Simulation summary

Within r²SCAN, Mn2C in Pnnm is found to have a net spin moment of 1.77 μB/atom.
tetragonal TiNi2Si2 in I4/mmm was studied in GGA-PBEsol, where its lowest ω_opt(Γ) (< 0 if imaginary) equals 172.8 cm^-1.
tetragonal ordered Sr1.5Ca0.5Li in P4/mmm (on the lattice of Sr3CaZn2) was studied in GGA-PBEsol, where its ρλ along the c-axis equals 19.23 10⁻¹⁶ Ω m².
hexagonal NbFeIr6 in P-6m2 was studied in SCAN (remark: not the ground state; doubtful: it includes the strain energy of another functional's geometry), where its formation energy referenced to the P63/mmc phases of NbIr3 and FeIr3 equals 32.53 meV per atom.
tetragonal In2AsBi in I-42d was studied in rev-vdW-DF2, where its V/N equals 33.8 Å³/atom.
Within rVV10, LaAuSTe in R-3m is found to have a bulk modulus B of 46 GPa.
Within DD-r2SCANH, CsRbTlInTe2 in Pm is found to have a calculated band gap of 1.92 eV.
Within r2SCAN+SOC, orthorhombic Ga2Al2N3As in Pmm2 is found to have a mean density of states in a window of roughly ±0.2 eV centred on EF of 0.080 states/eV per atom.
β-Co2P2O7 was studied in MACE-MPA-0 (machine-learned potential), where its lowest ω_opt(Γ) (< 0 if imaginary) equals 65.64 cm^-1.
Within MACE-MPA-0 (machine-learned potential), monoclinic Ag4AuSn in C2 is found to have an E_form of -0.04 eV atom⁻¹.
Within SOGGA, tetragonal Ca2IrAgC in P4/mmm (remark: without LO-TO splitting) is found to have an ω_max(Γ) of 851 cm^-1.
Within HISS, cubic VCu7 in Fm-3m is found to have a net spin moment of 0.36 μB/atom.